DFT results

crystal & case & functional & Voronoi atomic spin population ρ [electrons] \\
\hline
diamond cubic Si & iron–indium defect pair (Fe_i–In_Si), charge 0, spin 3/2, about C2v symmetry, nucleus: Fe with 9 Si at 2.42 to 2.81 Å and 1 In at 2.74 Å, part of the defect and with the most spin & PBEsol on HSE06 geometries & 2.179 \\